Calculated properties

compound  symmetry  functional  remark  enthalpy of mixing ΔH_mix from the Cm end members CdHg2ZnTe4 and CdHg2ZnS4 [meV per atom]
ordered Cd0.25Hg0.5Zn0.25Te0.5S0.5  Cm  LDA  doubtful: it includes the strain energy of another functional's geometry  48.12